Computed values

When Au2SbSe [Cm] is calculated with DFT (r2SCAN), the worst-axis ρ_0λ is 125 ×10⁻¹⁶ Ω m².

We ran DFT (r2SCAN) on BaSrCa2Cu [P4/mmm] and found that its worst-axis ρ_0λ is 29.4 ×10⁻¹⁶ Ω m² and its transport spin polarization P_t is 14 %.

When Ba2Ca3Zn2 [Cmmm] is calculated with DFT (r2SCAN), the worst-axis ρ_0λ is 28.1 ×10⁻¹⁶ Ω m².

When SrY2Pt9 [R-3m] is calculated with DFT (r2SCAN), the worst-axis ρ_0λ is 21.8 ×10⁻¹⁶ Ω m².

We ran DFT (r2SCAN) on ScRh4ZnIn2 [P4/mmm] and found that its worst-axis ρ_0λ is 28.3 ×10⁻¹⁶ Ω m².

When V4NiGeC2 [P-6m2] is calculated with DFT (r2SCAN), the worst-axis ρ_0λ is 41.1 ×10⁻¹⁶ Ω m².

When scandium monoxide (ScO) [P6_3/mmc] is calculated with DFT (r2SCAN), the worst-axis ρ_0λ is 29.3 ×10⁻¹⁶ Ω m².

When chromium nitride (CrN) [P-6m2] is calculated with DFT (r2SCAN), the worst-axis ρ_0λ is 28.5 ×10⁻¹⁶ Ω m².

We ran DFT (r2SCAN) on LiRh2Si2 [P4/mbm] and found that its worst-axis ρ_0λ is 21.1 ×10⁻¹⁶ Ω m².

We ran DFT (r2SCAN) on ZrCr2 [I41/amd] and found that its worst-axis ρ_0λ is 19.8 ×10⁻¹⁶ Ω m².

When ScTaGa [P4/nmm] is calculated with DFT (r2SCAN), the worst-axis ρ_0λ is 199 ×10⁻¹⁶ Ω m².

We ran DFT (r2SCAN) on Y2NiIn3 [Pmm2] and found that its worst-axis ρ_0λ is 36.8 ×10⁻¹⁶ Ω m².

We ran DFT (r2SCAN) on MgZrZn4 [P6/mmm] and found that its worst-axis ρ_0λ is 15.3 ×10⁻¹⁶ Ω m².

When CrRhTe4 [P2/m] is calculated with r²SCAN+rVV10, the worst-axis ρ_0λ is 47.3 ×10⁻¹⁶ Ω m².

When In5Pb3 [P4/mmm] is calculated with DFT (r2SCAN), the worst-axis ρ_0λ is 11.4 ×10⁻¹⁶ Ω m².

We ran DFT (r2SCAN) on SrRu3Sn6 [Cmcm] and found that its worst-axis ρ_0λ is 221 ×10⁻¹⁶ Ω m².

When Mg6Ag2Zn [P-3m1] is calculated with DFT (r2SCAN), the worst-axis ρ_0λ is 13.2 ×10⁻¹⁶ Ω m².

When TaNbCu2Al2 [Amm2] is calculated with DFT (r2SCAN), the worst-axis ρ_0λ is 36.6 ×10⁻¹⁶ Ω m².

When RhZn2Al [I-4m2] is calculated with DFT (r2SCAN), the worst-axis ρ_0λ is 17.4 ×10⁻¹⁶ Ω m².

We ran r²SCAN+rVV10 on CsAg2ReBr8 [P-1] and found that its worst-axis ρ_0λ is 352 ×10⁻¹⁶ Ω m² and its transport spin polarization P_t is -4 %.

When ScTiSn [P4/nmm] is calculated with DFT (r2SCAN), the worst-axis ρ_0λ is 73.3 ×10⁻¹⁶ Ω m².

We ran DFT (r2SCAN) on Ag5Te4 [I4/m] and found that its worst-axis ρ_0λ is 22.9 ×10⁻¹⁶ Ω m².

When Zr4Ni3Cu [Pmm2] is calculated with DFT (r2SCAN), the worst-axis ρ_0λ is 24.7 ×10⁻¹⁶ Ω m² and the transport spin polarization P_t is -10 %.

When neptunium (Np) [Pnma] is calculated with DFT (r2SCAN), the worst-axis ρ_0λ is 14.7 ×10⁻¹⁶ Ω m².